Calculated properties

crystal	space group	case	theory	remark	result
(0001)-oriented wurtzite Al0.67Sc0.33N between short-circuited titanium-terminated TiN(111) electrodes	-	8 cation layers, zigzag-chain ordered alloy, rock-salt TiN lattice-matched to the film, abrupt monodomain, interfacial electrode metal plane at the top interface substituted by Ta, polarization directed toward the top interface	PBEsol on r2SCAN+rVV10 geometries	not checked against measurements; the electrode is strained by up to 5.6%	modification-induced shift of the top electron barrier height relative to the unmodified interface -0.18 eV
Y2O3 (bulk)	Ia-3	etch reaction 1/2 Y2O3(s) + 3 HCl(g) + CH3CN(g) → YCl3(CH3CN)(g) + 1.5 H2O(g)	ωB97M-V//r2SCAN+rVV10	only r2SCAN+rVV10 has a lab check's verdict	overall reaction energy per atom removed -0.04 eV
the reaction Si2H6* → 2 SiH3* on Si-terminated tetragonal WSi2(112) precovered with 4.8 CH3 per nm²	-	1.24 nm² cell	rev-vdW-DF2	not checked against measurements	energy change of the surface reaction, each species adsorbed on its own -0.07 eV
beta-Ga2O3	C2/m, No. 12	silicon replacing gallium adjacent to lithium replacing gallium (Si_Ga–Li_Ga), charge +1, spin 1, on the Ga site with 4 O at a mean 1.84 Å and the Ga site with 4 O at a mean 1.84 Å, about C1 symmetry, nucleus: Ga with 6 O at 1.93 to 2.07 Å, 2.03 Å from the atom with the most spin	r2SCAN on HSE06 geometries	the isotropic part lacks core polarization; in a test radical the isotropic part was over 25% off the all-electron value	⁶⁹Ga isotropic hyperfine coupling -33.1 MHz; axial hyperfine coupling constant b of ⁶⁹Ga (with A∥ = a + 2b) -0.54 MHz
wurtzite ZnO	P63mc, No. 186	iridium replacing zinc (Ir_Zn), charge 0, spin 3/2, about C3v symmetry, nucleus: O with 3 Zn at 1.96 to 1.97 Å and 1 Ir at 2.13 Å, 2.13 Å from the atom with the most spin	r2SCAN on HSE06 geometries	-	¹⁷O nuclear quadrupole coupling e²Qq/h -1.64 MHz; atomic spin population (Voronoi partitioning) 0.144 electrons
surface reaction SiI3* → SiI2* + I* on nickel-terminated δ-Ni2Si(100) (axes b < a < c) precovered with 13.4 silicon atoms/nm²	-	surface cell area 1.05 nm²	rev-vdW-DF2	this method missed its lab check on clean surfaces' barriers; the surface itself rearranges; the clean surface's value is doubtful	ΔEa,app (covered − clean), with gas-phase reference states 1.76 eV
β-PbF2(111) surface	-	reaction Pb* + pyridine(g) → Pb(py)* (py = pyridine) at a top Pb atom (originally bonded to 7 F), 1.35 nm² surface cell	ωB97M-V//r2SCAN+rVV10	not checked against measurements	energy of reaction for ligand uptake -0.62 eV
TiAl	P4/mmm, No. 123	L1_0 phase under (100) equibiaxial tension with the out-of-plane stress relaxed	r²SCAN	run without spin, though a magnetic state lies lower at the highest stress	dilatation (V − V0)/V0 at ε_biaxial = 10% 6.7 %; dilatation (V − V0)/V0 at ε_biaxial = 10.5% 6.7 %; dilatation (V − V0)/V0 at ε_biaxial = 11% 6.4 %; dilatation (V − V0)/V0 at ε_biaxial = 12% 4.6 %
α-cristobalite SiO2(101) surface with 4.9 single silanols/nm²	-	etch step (*NH)SiF2(CH3) + H2O(g) → *NH2 + SiF2(CH3)(OH)(g) (H2O breaking the last Si-N back bond), 1.63 nm² surface cell	r2SCAN+rVV10	-	Si-O distance at the transition state (a bond that the reaction forms) 1.89 Å; N-H distance at the transition state (a bond that the reaction forms) 1.28 Å; oxygen–hydrogen separation in the transition state for the bond that breaks 1.24 Å; silicon–nitrogen separation in the transition state for the bond that breaks 1.85 Å; lower limit of the transition-state imaginary vibrational frequency 1105 cm⁻¹
Ga7AlAs8	F-43m, No. 216	titanium interstitial defect (Ti_i), ordered alloy, under the most favorable growth conditions for the defect, Δμ_Ti = -1.32 eV relative to the elemental phase	r2SCAN with HSE06 band edges	a lower state may be missing; an unsure finite-size correction; not checked against measurements	defect formation energy at the valence band maximum (q = +4) 1.62 eV
PtAl2	Fm-3m, No. 225	fluorite structure, P = −2 GPa, (001)[110] shear, remaining stress components relaxed, shear stress and strain measured from the hydrostatically stretched reference	r²SCAN	past the first instability in r2SCAN	enthalpy of deformation (35% strain in shear) 266.7 meV atom⁻¹; enthalpy of deformation (38.5% strain in shear) 323.1 meV atom⁻¹; enthalpy of deformation (42% strain in shear) 385.4 meV atom⁻¹; enthalpy of deformation (43.8% strain in shear) 417.5 meV atom⁻¹; enthalpy of deformation (45.5% strain in shear) 447.0 meV atom⁻¹
amorphous indium-gallium oxide (1:5 In:Ga)	-	Ga atom (bonded to 4 O at 1.83 to 1.88 Å), pristine structure from quench run 7	HSE06 on r2SCAN geometries	such values missed their lab check; a learned potential made the glass; the sign means little, as η is near 1	⁷¹Ga quadrupolar coupling constant C_Q -7.8 MHz
layered hexagonal AlN co-doped with 25 cat% Ca and 25 cat% Ge, held flat	-	fully relaxed, single Al24Ca12Ge12N48 SQS	HSE06 on r2SCAN+rVV10 geometries	not checked against measurements	total energy relative to the wurtzite structure 303.4 meV per formula unit
decomposition of SiI3* into SiI2* and I* over the Mo/Si-terminated (110) facet of MoSi2 in its tetragonal phase	-	-	RPBE//rev-vdW-DF2	-	Ea from the adsorbed reactant 0.49 eV
Al in place of Hf at the 180° domain wall on (010) in polar orthorhombic (Pca21) Hf0.5Zr0.5O2	-	with the tetragonal pattern kept and the polar layers in register, cations ordered in planes that alternate along c, at -1% biaxial strain across the polar axis, charge -1, defect at (0, 0, 0) of the non-polar parent's cell, one defect per 53 Å² of wall	PBEsol on r2SCAN+rVV10 geometries	not checked against measurements; the wall slides freely from some places; the wall is held partway through a step, so it depends on the defects' spacing; uncorrected for its images' field, which can attract the wall	defect binding energy at the domain wall, where positive values favor binding 0.354 eV
AlN	P63mc, No. 186	vanadium on the aluminum sublattice at a threading screw dislocation with b = [0001], screw dislocation, b = [0001], line parallel to b, lowest-energy core configuration found, 1 defect per 10.0 Å of dislocation length	r²SCAN	-	nearest-neighbor distance of V in bulk, q = 0 1.97 Å; Löwdin charge of V in the bulk, charge state 0 1.22 e; Hirshfeld magnetic moment of V in the bulk in charge state 0 1.73 μ_B; bulk defect relaxation volume (q = 0) 3.6 Å³